Computed values

crystal & case & theory & remark & enthalpy of reaction at 298 K [kJ/mol] \\
\hline
gas-phase ligand-exchange reaction MoO$_{2}$Br$_{2}$ + GeH$_{4}$ → MoH(O)$_{2}$Br + GeH$_{3}$Br & - & PW6B95-D3(BJ)//ωB97X-D3(BJ) & not checked against measurements & 62.6 \\
gas-phase ligand-exchange reaction B(CH$_{2}$CH$_{3}$)$_{2}$(CH$_{3}$) + Zn(C$_{2}$H$_{5}$)$_{2}$ → B(CH$_{2}$CH$_{3}$)$_{3}$ + Zn(C$_{2}$H$_{5}$)(CH$_{3}$) & - & r2SCAN-D4//ωB97X-D3(BJ) & not checked against measurements & -10.9 \\
gas-phase abstraction Cu(hfac)(vtms) + H → Cu(Si(CH2)(CH3)2(CHCH2))(hfac) + H2 & hfac: hexafluoroacetylacetonate, vtms: vinyltrimethylsilane, SiC5H12 & r2SCAN-D4//ωB97X-D3(BJ) & the same calculation in ωB97M-V missed its lab check on transition metals' reaction enthalpies & -16.1 \\
protonolysis reaction SiHCl$_{2}$OCH$_{3}$(g) + CH$_{3}$OH(g) → SiCl$_{2}$(OCH$_{3}$)$_{2}$(g) + H$_{2}$(g) & - & PW6B95-D3(BJ)//ωB97X-D3(BJ) & - & -104.7 \\